Simulation summary

| Compound | Case | Theory | Bader charge on a single O atom at 0.7 Å from the defect centre [e] | Bader charge on a single O atom at 2.3 Å from the defect centre [e] | O Bader charge (mean of 2 atoms, 2.4 Å from defect centre) [e] | Bader charge of one O atom 2.9 Å from the defect center (lower value of the 2 types at that distance) [e] | q_Bader(O) for one atom 2.9 Å from the defect center (higher of 2 distinct values at this distance) [e] | Bader charge on a single Hf atom at 3.0 Å from the defect centre [e] |
|---|---|---|---|---|---|---|---|---|
| m-HfO2 | zirconium replacing hafnium complexed with magnesium replacing hafnium (Zr_Hf–Mg_Hf), charge -2 | DFT (r2SCAN) | -1.32 | -1.31 | -1.34 | -1.36 | -1.30 | 2.63 |